Calculated properties

Formula & Symmetry & Case & Method & Remark & Result \\
\hline
Ga1 In1 O4 Zn1 & P2/m, No. 10 & Caᵢ diffusion, with its cations ordered, path: the lowest for long-range travel along one line, charge +2 & HSE & not checked against measurements & E_m 1.45 eV \\
the aqueous equilibrium [Au(H2O)2]⁺ + C5H7O2⁻ ⇌ [Au(C5H7O2)(H2O)] + H2O & - & ligand, in any protonation state: acetylacetonate & ωB97M-V/SMD//B3LYP-D4 with no outer waters & this method missed its lab check; the method's mean absolute error on like measurements is 8.1 log units & log K for binding at 25 °C 19.2; standard Gibbs energy of reaction (Δ_rG°) at 25 °C -109.7 kJ mol⁻¹ \\
aqueous conversion of [Zn(C6H5N3)(H2O)5]²⁺ (octahedral, singlet, ligand bound by 1 ring N, protonated at ring N) to [Zn(C6H5N3)(H2O)4]²⁺ (trigonal bipyramidal, singlet, ligand bound by 1 ring N, protonated at ring N) & - & balanced by liquid water; ligand, in any protonation state: benzotriazole & r2SCAN-D4/SMD//B3LYP-D4 with no outer waters & not checked against measurements & standard Gibbs free energy change at 25 °C 13.7 kJ mol⁻¹ \\
(110) surface of silicon with every outermost atom terminated by a single hydrogen atom & - & etch step (*Si)(*SiH)SiF2 + H2O(g) → (*SiH)SiF2(OH) + *SiH (H2O breaking the Si-Si back bond; once the site has reacted with 1 HF), lateral cell size: 1.25 nm² & rev-vdW-DF2//r2SCAN+rVV10 & not checked against measurements & adsorption energy ΔE_ads of the unreacted species (more negative = more strongly bound) -0.22 eV; energy of reaction (infinitely separated reactants to product) -1.45 eV \\
amorphous HfO2 with 6.7 OH per nm² & - & dimethylbis(methylcyclopentadienyl)hafnium adsorbed on a full inhibitor layer of acetic acid (bound by AcOH + OH* → C2H3O2* + H2O; 6.7 per nm²), less one molecule per cell,, 1.19 nm² cell & transition-state theory on HSE06-D3(BJ)//r2SCAN+rVV10 & not checked against measurements; one patch of a glass that a learned potential made; with estimated vibrations & Arrhenius parameter E_a of molecular desorption at 250 °C 0.72 eV; base-10 logarithm of the rate constant for desorption of the intact molecule in s⁻¹ at 150 °C 9.8; base-10 logarithm of the rate constant for desorption of the intact molecule in s⁻¹ at 250 °C 11.5; base-10 logarithm of the rate constant for desorption of the intact molecule in s⁻¹ at 350 °C 12.6 \\
α-AlF₃ & R-3c, No. 167 & S_F defect & r²SCAN & - & no. of unpaired e⁻ (charge -1) 0.0 \\
NiI on the Ni/Si-terminated (111) surface of NiSi & - & - & r2SCAN+rVV10//rev-vdW-DF2 & the same calculation in rev-vdW-DF2 missed its lab check & formation energy referenced to solid Ni and gas-phase HI and H₂ -2.45 eV \\
Al1 Ru1 & Pm-3m, No. 221 & Ni diffusing by the vacancy mechanism, substitutional on the Al site, paired with V_Al & RPBE on r2SCAN geometries & not checked against measurements; a lower, disordered structure isn't counted; the vacancy wasn't relaxed in its final electronic state & solute–vacancy binding enthalpy at 0 K (positive when the pair is bound) 0.15 eV \\
H_fcc/Ru(0001) at θ_H = 1 & - & surface Ru atom (bonded to 2 H and 9 Ru, and to Cl of the adsorbate; level with the adsorbate-free surface's top heavy atom) beside reacted ClF3 (split into ClF2 (on Ru) and F (on Ru)), coverage 0.99 × 10¹⁴ cm⁻² & PBEsol ΔSCF on r2SCAN+rVV10 geometries & its lab check passed, but had no case like this; other products may be lower & Ru 3d5/2 BE (vs. E_F, one-point calibration to experiment) 279.83 eV; Ru 3d5/2 chemical shift referenced to the substrate's own Ru 3d5/2 line -0.16 eV \\
Cl-adsorbed Pd(110) (θ = 9.3 Cl/nm², initially adsorbate-free surface) & - & reaction 1/2 Cl2(g) → Cl(surface), in-plane supercell area: 0.86 nm2 & RPBE//r2SCAN+rVV10 & r2SCAN+rVV10 missed its lab check; a rebuilt layer, which a real surface needn't reach; its electronic state is in doubt; r2SCAN+rVV10's magnetism here may be an artefact & mean differential reaction energy over the range from zero to this coverage -1.01 eV; incremental reaction energy, averaged from 7.0 per nm² up to this coverage -0.38 eV \\
solution-phase reaction H₃PO₄ + Ge(OH)₃(NHGeH₃) → P(O)(OH)₂(OGe(OH)₃) + GeH₃(NH₂) (solvent: water) & - & undissociated solutes at 1 mol L⁻¹ in pure water, no explicit solvent molecules & ωB97M-V/SMD//B3LYP-D4 & checked against only a few measurements & ΔG_rxn at 25 °C -8.3 kJ mol⁻¹; reaction energy (electronic, no ZPE or thermal corrections) -16.4 kJ mol⁻¹ \\
aqueous cleavage of the Si-N bond of SiCl(OH)2-NHSiH3 (a cluster model of nitride with leftover Cl) by water & - & microsolvated by 3 additional waters, in pure water, associative channel & DLPNO-CCSD(T)/CBS//B3LYP-D4 plus ωB97M-V/SMD solvation & this method missed its lab check & Gibbs free energy of the reactant complex relative to the separated reactants at 25 °C 11.1 kJ mol⁻¹; relative Gibbs energy of TS1 (Si-O formation, 25 °C, separated reactants taken as zero) 46.2 kJ mol⁻¹; free energy of intermediate 1 (adduct) at 25 °C with respect to the separated reactants 29.9 kJ mol⁻¹; second-intermediate free energy referenced to the free reactants (adduct, 25 °C) 66.6 kJ mol⁻¹; G_rel of the 3rd intermediate (adduct, T = 25 °C, zero at isolated reactants) -4.4 kJ mol⁻¹; ΔG(TS4) vs. separated reactants (Si–N cleavage, 25 °C) 14.4 kJ mol⁻¹ \\
IrCl₃ adsorbate on IrSi(011) with Si termination, indexed with axes b < a < c & - & - & r2SCAN+rVV10//rev-vdW-DF2 & the same calculation in rev-vdW-DF2 missed its lab check on binding energies; a bond is so stretched that an adsorbate may be little more than its pieces; some starts fell apart, so it may be short-lived & ΔG of adsorption at 200 °C and a pressure of 10 Pa, harmonic adsorbate model -3.55 eV; ΔG of adsorption at 300 °C and a pressure of 10 Pa, harmonic adsorbate model -3.27 eV; ΔG of adsorption at 400 °C and a pressure of 10 Pa, harmonic adsorbate model -2.99 eV \\
w-ZnO containing uncompensated V_O at 6.25% of the O sites & - & mechanically free, Zn₄₈O₄₅ cell, lowest of the unconstrained pathways found for reversing the polarization of 48 formula units & r²SCAN & not checked against measurements & ferroelectric switching barrier 57.4 meV per formula unit \\
4H-SiC & P6₃mc, No. 186 & W_Si defect, at the k site of Si, total magnetic moment 1 μ_B for q = +1 and 2 μ_B for q = 0 & HSE & such values missed their lab check & reorganization energy in charge state +1, from the optimized geometry of charge state 0 0.34 eV; Huang-Rhys parameter for charge state +1, from the relaxed geometry of charge state 0 5.4; effective vibrational energy ħΩ of the charge +1 state along the +1/0 configuration coordinate 53 meV; reorganization energy in charge state 0, from the optimized geometry of charge state +1 0.32 eV; Huang-Rhys parameter for charge state 0, from the relaxed geometry of charge state +1 5.3; effective vibrational energy ħΩ of the charge 0 state along the +1/0 configuration coordinate 52 meV \\
gaseous MoH(CO)5 & - & name: pentacarbonylhydridomolybdenum & ωB97M-V without VV10//ωB97X-D3(BJ) & - & μ_tot 0.97 D \\
amorphous InGaZnO_x (In/Ga/Zn molar ratio 4/2/3) & - & O atom (bonded to 3 In at 2.08 to 2.09 Å), undefected host, quenched structure no. 3 & r2SCAN with semicore states & such values missed their lab check; a learned potential made the glass & NQCC C_Q for ¹⁷O 4.18 MHz \\
the gas-phase dissociation AgMe⁻ → Ag + CH3⁻ & - & - & ωB97M-V//ωB97X-D3(BJ) & not checked against measurements & E_diss at 0 K 2.25 eV \\
(30-32) twin boundary in WC-type WC & - & - & PBEsol + Landauer transport & the same calculation in r2SCAN missed its lab check on pure metals' clean boundaries & AR 8.17 fΩ m²; mean reflection coefficient for electrons 71.5 %; specific Landauer conductance (per unit area) 0.08749 ×10¹⁵ S/m² \\
amorphous InGaZnO_x (In/Ga/Zn molar ratio 2/3/1) & - & O atom (neighbours Ga at 1.83 Å (which has 4 O), In at 1.98 Å (5 O), In at 2.13 Å (6 O); 1.99 Å from the defect) at an O vacancy (charge +1; the missing O was bonded to 1 In, 1 Ga and 2 Zn; nearest metals Zn at 1.9 Å, Zn at 1.9 Å, Ga at 2.0 Å, In at 2.4 Å and In at 3.3 Å) & LAK on r2SCAN geometries & a learned potential made the glass; the structure isn't a minimum in HSE06; this form is never the stable one in HSE06 & s-like net spin within the atom's PAW radius 0.003 electrons; l = 1 projected spin population in the atom's PAW augmentation sphere 0.052 electrons \\
the Ni vacancy on Al-terminated D513 Ni2Al3(10-10) & - & ideal cut, lowest-energy termination & r2SCAN + transition-state theory with r2SCAN vibrations & this method missed its lab check on pure metals' adatoms; its lowest form is Al vacancy plus Al on Ni's site; a lower path may exist & log10 of the [010]-direction defect diffusion coefficient in cm²/s at 300 °C -21.2; log10 of the surface-layer thickness–diffusivity product for mass transport (δD, cm^3 s^-1), 100 °C, along [010], at exact stoichiometry -43.6; log10 of the surface-layer thickness–diffusivity product for mass transport (δD, cm^3 s^-1), 300 °C, along [010], at exact stoichiometry -31.2; log10 of the surface-layer thickness–diffusivity product for mass transport (δD, cm^3 s^-1), 400 °C, along [010], at exact stoichiometry -27.7 \\
reaction Ni(tmeda)Cl* + AlH(CH3)2Cl* → Ni(tmeda)(CH3)Cl* + AlH(CH3)Cl* on Al/Ni-terminated NiAl(110) & - & tmeda: tetramethylethylenediamine & optB88-vdW//rev-vdW-DF2 & this method puts whole depositions too far uphill; a bond is so stretched that an adsorbate may be little more than its pieces & reaction energy at infinite separation of the adsorbed species 0.32 eV \\
amorphous In-Ga-Zn oxide (In:Ga:Zn = 4:1:1) & - & In atom (neighbours O at 2.06, 2.07, 2.12 and 2.22 Å; nearest metal Ga at 2.98 Å; 1.81 Å from the defect) with the most spin in its sphere at an O vacancy (charge +1; the missing O was bonded to 4 In; nearest metals In at 1.8 Å, In at 2.1 Å, In at 2.2 Å, In at 2.6 Å and In at 3.6 Å) & LAK on r2SCAN geometries & not checked against measurements; a learned potential made the glass; the isotropic part lacks core polarization; this form is never the stable one in HSE06 & Fermi contact term for ¹¹⁵In 1907 MHz; principal hyperfine parameter A_ii of ¹¹⁵In (smallest in magnitude) 1837 MHz; principal ¹¹⁵In hyperfine coupling constant of intermediate magnitude 1840 MHz; strongest principal hyperfine coupling to the indium-115 nucleus 2043 MHz \\
*ScI₃ + *AlI₂ → *AlI₃ + *ScI₂ on the mixed Al/Sc-terminated Al₃Sc(111) surface & - & - & harmonic transition-state theory on optB88-vdW//rev-vdW-DF2 & the same calculation in rev-vdW-DF2 missed its lab check on barriers; the barrier may be too low, as DFT didn't follow the whole path & lg(k_rev/s⁻¹) at 300 °C, site-normalised, unit coverages 13.1 \\